Computed values

formula & symmetry & case & theory & remark & result \\
\hline
a-Ru$_{24}$Ta$_{36}$C$_{40}$ & - & prepared by the melt-quenching technique & r2SCAN on PBEsol geometries & some light atoms bonded to each other; one sample is partly crystalline; a learned potential made the glass & DOS(E$_F$) 0.42 states/(eV atom) \\
dimolybdenum nitride & No. 141 & freestanding 1.19 nm thick membrane with (001) surface orientation, made, number of atomic layers N = 18 & PBEsol on rescaled r2SCAN geometries & - & Fermi-level DOS per atom 0.628 states/(eV atom) \\
triniobium aluminide & No. 223 & freestanding nanowire (growth direction [110], diameter 0.58 nm), wire stoichiometry Al$_3$Nb$_8$, 11 atoms in the 1D unit cell & PBEsol on rescaled r2SCAN geometries & partly reconstructed from the ideal cut; functionals differ widely on its moments & Fermi-level DOS per atom 1.04 states/(eV atom) \\
copper dialuminide & No. 140 & freestanding 0.75 nm thick membrane with (101) surface orientation, made, 12-atomic-layer slab, Al-terminated on both sides, unrelaxed spacing of 0.34 Å to the subsurface Cu layer, ordered O adlayer of 4.3 atoms/nm² on the top surface & r2SCAN & - & DOS at E$_F$ per conductor atom 0.240 states/(eV atom) \\
rhenium & No. 194 & freestanding nanowire (growth direction [10$\bar{1}$0], diameter 1.05 nm), 28 atoms per period & RPBE on rescaled r2SCAN geometries & functionals differ widely on its moments & Fermi-level DOS per atom 1.22 states/(eV atom) \\
Ti & P63/mmc & free-standing 1.03 nm diameter [2-1-10] nanowire, 14 atoms per repeat & r2SCAN & a lower magnetic state may have been missed; magnetic here, unlike the bulk, perhaps spuriously & Fermi-level DOS per atom 1.10 states/(eV atom) \\
ditungsten nitride & No. 141 & freestanding nanowire (growth direction [001], diameter 0.48 nm), wire stoichiometry W$_8$N$_4$, 12 atoms in the 1D unit cell & PBEsol on rescaled r2SCAN geometries & functionals differ widely on its moments & Fermi-level density of states D(E$_F$) after broadening (E$_F$ lying in the energy gap) 1.09 states/(eV atom) \\
iridium & No. 225 & random substitution of iridium by molybdenum, 12.0 defects per 100 lattice sites & LDA on PBEsol geometries & - & Fermi-level DOS per atom 0.83 states/(eV atom) \\
ruthenium monoaluminide & No. 221 & random substitution of aluminum by zirconium, 6% of Al sites, equivalent to 2.8 per 100 total lattice sites & PBEsol & - & Fermi-level DOS per atom 0.81 states/(eV atom) \\
a-Rh$_{65}$Ti$_{35}$ & - & prepared by the melt-quenching technique & r2SCAN on PBEsol geometries & one sample is partly crystalline; a learned potential made the glass & DOS(E$_F$) 0.63 states/(eV atom) \\
Al$_3$Y & No. 194 & atomic site-swapping disorder, degree of long-range order η = 0.00, 1 for perfect order, 0 for a random alloy & LDA on PBEsol geometries & the lattice partly rebuilt itself on relaxing; a cell changed shape, which a film might not allow & Fermi-level DOS per atom 0.52 states/(eV atom); energy per atom relative to the perfect crystal 0.218 eV/atom \\
Pt$_2$Al$_3$ & No. 164 & freestanding 1.48 nm thick membrane with (01$\bar{1}$2) surface orientation, made, number of atomic layers N = 21 & r2SCAN & - & Fermi-level DOS per atom 0.295 states/(eV atom) \\